DFT results

* hafnium oxide, recoiling O atom, baddeleyite structure, monoclinic angle β = 99°, a < b < c, 0 K, cell size 192 atoms, knock-on atom 4-coordinated by hafnium, initial kinetic energy 24.8 eV, directed about 3° from [010] and 48° from one of its outward bond vectors, recoil axis offset 0.4 Å from the oxygen atom 2.7 Å ahead, single simulation: r²SCAN molecular dynamics (remark: may be off, as a trajectory didn't conserve energy well) kinetic energy of the struck atom (at 313.19 fs) 0.01 eV, kinetic energy of the struck atom (at 470.68 fs) 0.05 eV, kinetic energy of the struck atom (at 703.18 fs) 0.04 eV
* silicon nitride, recoiling N atom, one simulation in a 182-atom β-Si3N4 cell at 0 K, 17.2 eV transferred to an atom outside the threefold axes with 3 bonds to Si, momentum tilted approx. 3° from [-1010] and 55° from the direction of a bonded neighbour, N atom at forward distance 4.1 Å and lateral offset 0.5 Å: r²SCAN molecular dynamics kinetic energy of the struck atom (at 2.96 fs) 15.38 eV, kinetic energy of the struck atom (at 3.73 fs) 14.51 eV, kinetic energy of the struck atom (at 5.35 fs) 12.79 eV, kinetic energy of the struck atom (at 7.97 fs) 10.64 eV, kinetic energy of the struck atom (at 11.92 fs) 7.44 eV, kinetic energy of the struck atom (at 18.21 fs) 4.01 eV
* silicon (Fd-3m, no. 227), recoiling Si atom, 144-atom simulation box at 0 K, one trajectory at recoil energy 17.2 eV, 4 bonded Si neighbours, knock-on along [1 0.31 -0.38] at 56° to the direction towards one of them, Si atom 4.5 Å forward along the recoil axis and 0.2 Å off it: r²SCAN molecular dynamics kinetic energy of the struck atom (at 38.88 fs) 1.00 eV, kinetic energy of the struck atom (at 55.01 fs) 0.63 eV, kinetic energy of the struck atom (at 84.07 fs) 0.06 eV
* carbon (Fd-3m, no. 227), recoiling C atom, 184-atom simulation box at 0 K, one trajectory at recoil energy 56.3 eV, 4 bonded C neighbours, knock-on along [-1 -0.48 0.9] at 16° to the direction towards one of them, C atom 1.5 Å forward along the recoil axis and 0.4 Å off it: r²SCAN molecular dynamics kinetic energy of the struck atom (at 24.69 fs) 1.15 eV, kinetic energy of the struck atom (at 35.97 fs) 0.47 eV, kinetic energy of the struck atom (at 53.67 fs) 0.85 eV, kinetic energy of the struck atom (at 79.98 fs) 5.89 eV, kinetic energy of the struck atom (at 121.56 fs) 0.50 eV, kinetic energy of the struck atom (at 180.85 fs) 0.03 eV
* aluminum nitride (P63mc, no. 186), recoiling N atom, WZ, PKA coordinated by 4 Al, 192 atoms, 0 K, [-0.79 -0.21 1 -0.34] recoil, 40° to a PKA→bonded neighbor vector, impact parameter b = 1.2 Å for Al 1.5 Å downrange, single run, E_PKA = 29.7 eV: r²SCAN molecular dynamics kinetic energy of the struck atom (at 294.86 fs) 0.09 eV
* silica, recoiling Si atom, alpha-quartz lattice, 180-atom simulation box at 0 K, single 39.1 eV recoil event along [0.5 0.5 -1 -0.51] from a site 4-fold coordinated by O, 36° off head-on with a bonded neighbor, O atom 3.4 Å along and 0.7 Å off the launch line: r²SCAN molecular dynamics kinetic energy of the struck atom (at 37.69 fs) 3.10 eV, kinetic energy of the struck atom (at 54.48 fs) 0.89 eV, kinetic energy of the struck atom (at 82.16 fs) 0.19 eV, kinetic energy of the struck atom (at 123.55 fs) 3.30 eV, kinetic energy of the struck atom (at 183.43 fs) 0.33 eV, kinetic energy of the struck atom (at 275.5 fs) 0.09 eV
* alumina, recoiling O atom, corundum structure, PKA coordinated by 4 Al, 190-atom supercell at 0 K, recoil direction [-0.23 1 -0.77 0.51], 55° from the direction to a bonded neighbor, impact parameter 0.7 Å with the O atom 2.6 Å ahead, single trajectory, PKA energy 39.1 eV: r²SCAN molecular dynamics kinetic energy of the struck atom (at 2.59 fs) 36.99 eV, kinetic energy of the struck atom (at 3.63 fs) 34.96 eV, kinetic energy of the struck atom (at 5.78 fs) 29.38 eV, kinetic energy of the struck atom (at 8.7 fs) 22.95 eV, kinetic energy of the struck atom (at 12.72 fs) 16.53 eV, kinetic energy of the struck atom (at 18.25 fs) 11.77 eV
* germanium (Fd-3m, no. 227), recoiling Ge atom, single 11.9 eV recoil event, 4 Ge nearest neighbours, 144-atom supercell at 0 K, initial velocity ~3° from [111] and 3° from the vector to one of those neighbours, aimed to miss the Ge atom 2.5 Å ahead by 0.1 Å: r²SCAN molecular dynamics kinetic energy of the struck atom (at 59.36 fs) 0.80 eV, kinetic energy of the struck atom (at 89.69 fs) 0.27 eV, kinetic energy of the struck atom (at 136.51 fs) 0.06 eV, kinetic energy of the struck atom (at 204.01 fs) 0.02 eV, kinetic energy of the struck atom (at 301.51 fs) 0.03 eV, kinetic energy of the struck atom (at 444.01 fs) 0.03 eV
* SiGe (F-43m, no. 216), recoiling Si atom, 144-atom simulation box at 0 K, one trajectory at recoil energy 20.6 eV, 4 bonded Ge neighbours, knock-on along [-1 -0.72 0.65] at 11° to the direction towards one of them, Ge atom 2.4 Å forward along the recoil axis and 0.5 Å off it: r²SCAN molecular dynamics kinetic energy of the struck atom (at 36.88 fs) 2.15 eV, kinetic energy of the struck atom (at 56.29 fs) 1.74 eV, kinetic energy of the struck atom (at 82.65 fs) 1.28 eV, kinetic energy of the struck atom (at 123.21 fs) 1.88 eV, kinetic energy of the struck atom (at 186.91 fs) 0.30 eV, kinetic energy of the struck atom (at 279.3 fs) 0.45 eV
* MgO (Fm-3m), recoiling Mg atom, bonded to 6 O, 184-atom cell at 0 K, kicked along [0.39 -0.47 -1], 32° from pointing at a bonded neighbour, on a line that passes 1.1 Å from the O atom 1.8 Å ahead, one trajectory after a recoil of 61.6 eV: r²SCAN molecular dynamics kinetic energy of the struck atom (at 33.99 fs) 1.29 eV, kinetic energy of the struck atom (at 50.71 fs) 0.59 eV, kinetic energy of the struck atom (at 78.89 fs) 0.70 eV, kinetic energy of the struck atom (at 114.62 fs) 0.19 eV, kinetic energy of the struck atom (at 173.06 fs) 0.27 eV, kinetic energy of the struck atom (at 256.71 fs) 0.75 eV
* SiC (P63mc), recoiling Si atom, 4H polytype, on one of the polytype's inequivalent sites, bonded to 4 C, 192-atom cell at 0 K, kicked along [0 1 -1 0.21], 68° from pointing at a bonded neighbour, on a line that passes 1.7 Å from the Si atom 2.6 Å ahead, one trajectory after a recoil of 24.8 eV: r²SCAN molecular dynamics kinetic energy of the struck atom (at 38.89 fs) 0.75 eV, kinetic energy of the struck atom (at 54.76 fs) 0.07 eV, kinetic energy of the struck atom (at 84.01 fs) 0.02 eV, kinetic energy of the struck atom (at 123 fs) 0.55 eV, kinetic energy of the struck atom (at 184.73 fs) 0.03 eV, kinetic energy of the struck atom (at 275.7 fs) 0.02 eV